DFT results

Tm$_{6}$Ni$_{2}$Pb (Immm) by r2SCAN → mass per unit volume 10.16 g cm⁻³, electronic DOS g(E$_{F}$) 0.67 per eV per atom
Ge$_{2}$Se (Cmcm) by optB86b-vdW → average volume per atom 24.9 Å³ per atom
(01-18) ZrTi$_{3}$N$_{3}$ surface (R3m) by r2SCAN → surface formation energy 1.65 J/m²
ordered Mg$_{0.25}$Zn$_{0.75}$O (Cm) by HSE06 with independent particles, at long wavelengths → Δn(ω→0) (IPA on HSE06 bands) 0.010, static refractive index (HSE06, independent-particle approximation) 1.80
Sc2InO (P63/mmc), (10-11) surface by r2SCAN → vacuum work function 3.53 eV
ordered MgTe$_{0.75}$Se$_{0.25}$ (P-4m2), gap: G0W0, wavelength: 589, thickness: 10000 by r²SCAN with independent particles and G0W0's gap, at 589 nm → refractive index at 589 nm (for photon energies below the direct gap) 2.20, refractive-index anisotropy Δn at 589 nm (when below the direct energy gap) 0.011
Ba$_{2}$VSi$_{2}$O$_{8}$ (P4bm) by r²SCAN+U → wavenumber of the lowest optical phonon at the Γ point 49 1/cm
Cu2Al2TeSe3 (C2) by r²SCAN+rVV10 → κ$_{ph}$,a (300 K, r2SCAN BTE) 6.58 W/(m K), b-axis lattice thermal conductivity at room temperature from the Boltzmann transport equation with r2SCAN 6.01 W/(m K), lattice contribution to the c-axis thermal conductivity at room temperature from Boltzmann transport theory at the r2SCAN level 6.39 W/(m K), κ-weighted median phonon MFP (r2SCAN, BTE, 300 K) 175.1 nm, average lattice thermal conductivity κ$_{L}$ at room temperature without isotope scattering (Boltzmann transport equation, r2SCAN) 6.35 W/(m K), r2SCAN+rVV10 four-phonon scattering fraction for heat-carrying modes at room temperature 15.3 %
ScIn$_{3}$S$_{6}$ (I4$_{1}$/amd), temperature: 900, bands: hse06, carriers: holes, doping: 19 by AMSET without the carriers' screening of phonons (r²SCAN's bands fitted to HSE06's, with spin-orbit coupling) → Seebeck coefficient calculated with AMSET at 900 K and a hole concentration of 10¹⁹ cm⁻³ 485 μV K⁻¹, maximum p-type power factor at 900 K from AMSET 4.1 μW/(cm K²), maximum p-type power factor along the best axis at 900 K from AMSET 6.0 μW/(cm K²), ratio of the maximum p-type power factor along the best axis to the worst-axis power factor at the same carrier concentration (AMSET, 900 K) 26.2, maximum p-type thermoelectric figure of merit at 900 K (assumed κ$_{L}$) 0.34
RbLiTiF$_{6}$ (P312) by r2SCAN → theoretical electronic band gap 5.60 eV
Nb$_{3}$AuAl$_{3}$ (Cmcm) by r2SCAN → average volume per atom 17.0 Å³ per atom
(331) caesium silver bismuth chloride double perovskite surface by r²SCAN+rVV10 (remark: perhaps lowered by a distortion) → surface formation energy 0.31 J/m²